Formula & Case & Method & Remark & IR intensity per cell summed over both in-plane directions [km/mol] \\
\hline
α-cristobalite SiO$_2$(101) with a single-silanol density of 4.9 nm⁻² & band of the bend of OH bonded to Si (mixed with the Si-O stretch of OH bonded to Si; motion of the slab's own bonds; the higher in wavenumber of 2 such; one mode per cell) at the reacting site before the step O-MoOCl3* + H2O → O-MoOCl2(OH)* + HCl (earlier: MoOCl4 binds at O-H and loses Cl as HCl), 1.6 nm² cell & PBEsol & not checked against measurements; rough, from few k-points & 37 \\